The reaction O-H* + Ru(EtCp)(dmpd) → O-Ru(EtCp)* + Hdmpd (Ru(EtCp)(dmpd) = (2,4-dimethylpentadienyl)(ethylcyclopentadienyl)ruthenium) at a full inhibitor layer of (dimethylamino)trimethylsilane (bound by SiMe3(NMe2) + H* → SiC3H9* + C2H7N; 0.7 per nm²) on methylated a-SiO2 (SiOCH model) with 2.8 Si-CH3 and 1.4 OH per nm² (10 Pa gas pressure, 1.45 nm² cell) was studied in transition-state theory on optB88-vdW//r²SCAN+rVV10 (remark: not checked against measurements; one patch of a glass that a learned potential made; the slab may have a lower form; with estimated vibrations), where its k_B T² d ln k_des/dT for the gaseous product at 250 °C equals 1.66 eV and its common logarithm of k_des in s⁻¹ for the volatile product at 250 °C equals 3.7. The reaction F* + BuSH → SBu* + HF (BuSH = butanethiol) on amorphous Si3N4 with 4.3 F and 4.3 NH per nm² (1.16 nm² cell, gas at 10 Pa) was studied in transition-state theory on r²SCAN+rVV10 (remark: not checked against measurements; its edge-sharing tetrahedra may be unusually reactive; one patch of a glass that a learned potential made; the slab has a lower form), where its k_B T² d ln k_des/dT for the gaseous product at 250 °C equals 0.37 eV, its log10 of the prefactor of desorption of the gaseous product in s⁻¹ at 250 °C equals 15.0 and its common logarithm of k_des in s⁻¹ for the volatile product at 250 °C equals 11.4. The reaction O-H* + TiCl4 → O-TiCl3* + HCl on amorphous HfO2 surface with an OH density of 6.7 nm⁻² (10 Pa gas pressure, 1.19 nm² cell) was studied in transition-state theory on optB88-vdW//r²SCAN+rVV10 (remark: not checked against measurements; one patch of a glass that a learned potential made), where its k_B T² d ln k_des/dT for the gaseous product at 250 °C equals 0.20 eV and its common logarithm of k_des in s⁻¹ for the volatile product at 250 °C equals 12.6.